First-principles data

compound  space group  system  functional  remark  result
BiCu4P10  #160  Ge substitutional on Bi, 1 out of 4  DFT-PBEsol  -  substitutional energy -0.4 eV
Sn2Fe3Ge  #191  As substitutional on Ge, 1 out of 6  DFT-PBEsol  not the ground state  average DOS within approximately ±0.4 eV of the Fermi level 0.922 states/eV per atom; spin polarisation in the vicinity of the Fermi level -41.83 %; total spin magnetic moment of the cell 27.73 μB; maximum local spin moment 1.617 μB